[PBEsol] Mg3PdIn intermetallic, slab cut parallel to the (001) plane, thickness ≈ 9 Å, indices referred to the ordered cell: work function = 4.02 eV
[WC] tin arsenide SnAs (I4mm), (100) facet, 5.9 Å slab: work function = 4.58 eV
[PBEsol] GaAl4N2P3 (I-4m2), (100) facet, 5.4 Å slab: work function = 4.75 eV
[mBEEF] L10 PdCd, (110) facet, 8.5 Å slab: work function = 4.25 eV
[PBEsol] palladium selenide PdSe2, slab cut parallel to the (11-20) plane, t ≈ 8 Å, outermost Pd atoms replaced with Pt: work function = 5.09 eV
[r2SCAN] cesium molybdenum telluride CsMo3Te3, slab cut parallel to the (10-10) plane, t ≈ 9 Å, outermost Cs atoms replaced with Rb (remark: doubtful): work function = 3.04 eV
[HSE12s+SOC] BaScAu (P4/nmm), (100) surface, 14.5 Å film: work function = 2.47 eV
[r2SCAN] Mo4Cr3 intermetallic (I4/mmm), (100) facet, 6.0 Å slab: work function = 3.93 eV
[HSE06] vanadium tungsten silicide VW2Si6 (I4/mmm), (110) facet, 4.5 Å slab: work function = 4.30 eV
[r2SCAN+SOC] yttrium iron iridium silicide YFeIrSi2 (I-4m2), (100) facet, 4.0 Å slab: work function = 4.01 eV
[MS1] scandium vanadium boride ScVB4, slab cut parallel to the (11-20) plane, with a thickness of about 8 Å: work function = 4.46 eV
[HSE06] molybdenum palladium germanide MoPd2Ge3 (Pmc21), (010) facet, 9.3 Å slab: work function = 4.20 eV
[HSE06] Hf5Fe4Cu intermetallic (P4/mmm), (101) facet, 9.1 Å slab: work function = 3.84 eV
[LDA] ScAl2 intermetallic (P63/mmc), (10-10) facet, 4.6 Å slab: work function = 3.83 eV
[PBEsol] Ta4Nb3 (R-3m), (0001) surface, 19.8 Å film: work function = 4.05 eV
[r2SCAN] Ta10Nb intermetallic, slab cut parallel to the (001) plane, t_film ≈ 7 Å, surface ∥ parent {510}_cubic, outermost Ta → V: work function = 3.78 eV
[HSE06] CaMgYZn intermetallic (F-43m), (110) facet, 5.2 Å slab: work function = 3.16 eV
[HISS] Co3Al2Si (P4/mmm), (110) surface, 7.9 Å film (remark: doubtful: the result may owe much to the strain of another method's geometry): work function = 4.53 eV
[r2SCAN] Sc3RhCo2 intermetallic (P4/mmm), (101) facet, 5.9 Å slab (remark: doubtful): work function = 3.45 eV
[r2SCAN] barium cobalt germanide BaCo2Ge2 (I4/mmm), (100) facet, 7.9 Å slab: work function = 3.07 eV
[PBEsol] Sr2PtZn intermetallic (P21/m), (100) facet, 11.5 Å slab: work function = 3.07 eV
[PBEsol] LaZn2GaAl intermetallic, slab cut parallel to the (100) plane, film thickness ca. 10 Å, Miller indices {100} in the underlying tetragonal lattice, Pb substitution at the outermost Al positions: work function = 3.89 eV
[PBEsol] TiMnIrZn intermetallic (F-43m), (110) facet, 6.3 Å slab (remark: doubtful): work function = 4.69 eV
[BLYP] PdAg3 intermetallic (Pmmn), (100) facet, 11.6 Å slab: work function = 4.27 eV